RPBE gives the asymmetric Σ75 CSL boundary (3 $\bar{4}$ 0)/(2 $\bar{1}$1 10) (52.2°) with N solute atoms in BCC W (lowest-energy configuration from the search, coverage 2.66 nm⁻²) (remark: not checked against measurements) a segregation energy from its most stable site in bulk W (negative if bound) (mean per solute atom) of -2.63 eV.

harmonic transition-state theory on RPBE//rev-vdW-DF2 predicts that the elementary step RuO(OH)(ads) + H(ads) → RuO(ads) + H$_2$O(ads) on CsCl-type RuSi(110) with Ru/Si termination (remark: the saddle is only one stage's, and another may be higher; the barrier may be too low, as DFT didn't follow the whole path; DFT didn't follow the whole path) has a log10 of the forward rate constant in s⁻¹ (200 °C, per site at unit coverages) of 0.0, a log10 of the forward rate constant in s⁻¹ (300 °C, per site at unit coverages) of 2.5, a log10 of the forward rate constant in s⁻¹ (400 °C, per site at unit coverages) of 4.2 and a log10 of the backward rate constant in s⁻¹ (300 °C, per site at unit coverages) of 2.8.